Simulation summary

With rev-vdW-DF2, we obtain for an ordered monolayer of the phosphonic acid C18H39O3P (R-PO(OH)2 → RPO3H* + ½ H2, R = octadecyl) on bare RuAl(110) (3.99 molecules per nm², 1 per cell) (remark: this kind of calculation missed its lab check; r2SCAN+rVV10's magnetism here may be an artefact; such tilts were far too large) a tilt of the tails from the surface normal of 45 degrees.

With r2SCAN ΔSCF on r2SCAN+rVV10 geometries, we obtain for a surface Cu atom (bonded to O, and to N of the adsorbate; 0.4 Å below the adsorbate-free surface's top heavy atom) beside reacted SiH2(NEt2)2 (split into C8H21N2Si (on Cu and O) and H (on Cu)) on bare Cu2O(111) (coverage 0.81 per nm²) (remark: its lab check passed, but had no case like this; another termination may be more stable; the surface is metastable, as it has a lower form; includes a rearrangement of the slab; its calibration, in a metal, may not carry over; other products may be lower; less sure for a transition metal in a compound) a core-level Cu 2p3/2 binding energy (from the vacuum level of the adsorbate-free surface, calibrated to one measured line) of 938.05 eV.

Calculations on polar orthorhombic (Pca21) Hf0.5Zr0.5O2 with La on 3.12% of the cation sites and H on 1.56% of the anion sites (stress-free, one quasi-random Zr16Hf15LaO63H cell, uniform polarization reversal with the polar and spacer layers swapping roles) with r2SCAN+rVV10 (remark: not checked against measurements) yield an energy of the reversed state relative to the start, with the dopants left in place of 14.8 meV per formula unit and a spontaneous polarization (half the charge switched along c) of 51.9 μC/cm².

Calculations on the Li$_\text{Zn}$ defect in B4 zinc oxide (charge -1, C3v symmetry, local vibrational mode: the highest of 2, 2-fold degenerate, in a phonon gap) with HSE06 at r2SCAN's lattice (remark: its lab check passed, but had no case like this) yield a harmonic wavenumber of 358 cm-1.